Task: estimate the rev-vdW-DF2 result for CH3CH(CH3)OH* → CH3CH(CH3)O* + H* on acac-precovered Mo(110) (2.3 acac/nm²) (1.75 nm² cell, acac: acetylacetonate) (remark: this method missed its lab check on clean surfaces' barriers; the layer has a lower arrangement that the search missed; the clean surface's cell may differ in width).
Answer: change in apparent activation energy relative to the clean surface, both measured from the gas phase 0.33 eV

Task: estimate the r²SCAN+rVV10//rev-vdW-DF2 result for the dissociation of adsorbed CH3OH into adsorbed CH3 and adsorbed OH on Ru(10-15) bearing 0.6 p-cymene molecules per nm² (1.69 nm² cell, cymene: p-cymene) (remark: the same calculation in rev-vdW-DF2 missed its lab check on clean surfaces' barriers; the search may have missed a lower arrangement of the layer; the clean surface was searched harder than the layer; the clean surface's cell may differ in width).
Answer: change in apparent activation energy relative to the clean surface, both measured from the gas phase 0.53 eV

Task: estimate the optB88-vdW//rev-vdW-DF2 result for the reaction Rh(C2H4)2(acac)* → Rh(C2H4)(acac)* + C2H4* on Rh(111) precovered with 11.4 Al per nm² (1.57 nm² cell, acac: acetylacetonate) (remark: the same calculation in rev-vdW-DF2 missed its lab check on clean surfaces' barriers; the layer has a lower arrangement that the search missed; the barrier may be far too high, as the path may not begin at the reactant's lowest pose; the surface itself rearranges; the search may have missed a lower arrangement of the layer; the clean surface's value is doubtful; it binds differently on the clean surface).
Answer: change in apparent activation energy relative to the clean surface, both measured from the gas phase -1.61 eV

Task: estimate the r²SCAN+rVV10//rev-vdW-DF2 result for the reaction NiCp2* → Ni(Cp)* + (Cp)* on Ni/Si-terminated NiSi(111) precovered with 7.8 Ni per nm² (supercell area of 1.54 nm²) (remark: the same calculation in rev-vdW-DF2 missed its lab check on clean surfaces' barriers; it binds differently on the clean surface; the clean surface's value is doubtful).
Answer: change in apparent activation energy relative to the clean surface, both measured from the gas phase -3.01 eV